{"compound": "tetragonal MgAu₁₄Ga", "space_group": "P4/mmm", "system": "(101) slab", "method": "RPBE", "adsorption energy of whole O2 in RPBE [eV]": -0.36}
{"compound": "monoclinic CsRbAg₂PdTe₃", "space_group": "P2₁/m", "system": "(001) slab", "method": "RPBE", "adsorption energy of whole O2 in RPBE [eV]": -0.32}